DFT results

crystal	symmetry	functional	colour parameter L*	CIELAB a*	b* coordinate in CIELAB colour space	chroma C*
Pd2Zn5	P4/mbm	DFT (r2SCAN)	80	7	6	10